HISS run on zinc on the hafnium site near the interface of a-HfO2 on a-InGaZn4O7, 1.9 Å from interface 2 in a-HfO2, coordinated by 8 O (remark: one site in one model; a metastable level in HSE06; involves a charge at which the stack's own anions bond to each other; not converged with the cell's size; a charge may be bound only by the small cell; the same calculation in HSE06 missed its lab check) finished: thermodynamic transition level ε(0/-1) relative to the valence band maximum of amorphous InGaZn4O7 = 3.16 eV
TASK run on nitrogen on the oxygen site near the interface of a-Al2O3 on a-InGaZn4O7, z = 0.3 Å into a-Al2O3 (z = 0 at interface 1), bonding neighbors: 1 Al, 1 Ga, 2 Zn (remark: one site in one model; one charge is only metastable; the glass itself may hold the carrier; includes a wider rearrangement of the stack; not converged with the cell's size; an unsure charge correction; the same calculation in HSE06 missed its lab check) finished: thermodynamic transition level ε(+5/+4) relative to the valence band maximum of amorphous InGaZn4O7 = -0.04 eV